Li₂PbMgP₂O₈ (#147), +1.6% [112̄0] uniaxial strain by PBE (remark: doubtful) → mean electron effective mass 0.72 m_e
Sr2ZrHfO6 (P4/mmm), at 8 GPa by HSE06@PBE → theoretical band gap 5.4 eV
ordered In₀.₅Al₀.₅P (#156) by PBEsol → density 3.708 g/cm³, mean distance to the nearest neighbour 2.412 Å, lattice constant a 3.999 Å, lattice constant c 6.588 Å, mean distance from the In site to its 4 nearest neighbours 2.512 Å
Na6S5O (P31m), -1% biaxial strain in the (0001) plane by PBEsol (remark: doubtful) → static dielectric constant 8
BiSbO₄ (bismuth antimonate) (#65), -0.8% biaxial strain parallel to (001) by HSE06@PBE → theoretical smallest direct gap 2.885 eV
TiCoNi₃Si₁₀ (#160) by PBE → volume 14 Å³/atom
Mg3Al2N4 (C2/c), +2.4% uniaxial strain along [100], other dimensions held by PBEsol (remark: doubtful) → hole mass (harmonic mean over directions) 0.759 m_e
GaAl₂N₂As (#44) by PBE → formation energy -0.7 eV/atom
RbFe₂O₆ (#227), with the lattice vectors of RbOs₂O₆ by RPBE → net magnetic moment 0.8 μB/atom
RuNi₂Cd (#225) by RPBE → density of states within about 0.2 eV of the Fermi level 1.419 states/eV per atom, mean Fermi velocity 1.831 10⁵ m/s, spin polarisation near the Fermi level -61.62 %, largest spin moment on one atom 1.423 μB
ordered Ge₁.₅Si₁.₅N₄ (#174), +3% [0001] uniaxial strain by PBEsol → lattice constant a 7.787 Å, lattice constant c 3.084 Å, density 4.247 g/cm³, mean distance to the nearest neighbour 1.772 Å, shortest distance from Ge to its first shell of neighbours 1.829 Å, longest distance from Ge to its first shell of neighbours 1.857 Å
LiScN₂I₂ (#14) by PBEsol → density 3.416 g/cm³, mean distance to the nearest neighbour 2.113 Å, lattice constant a 5.190 Å, lattice constant b 7.802 Å, lattice constant c 8.020 Å, β of the conventional cell 92.35 °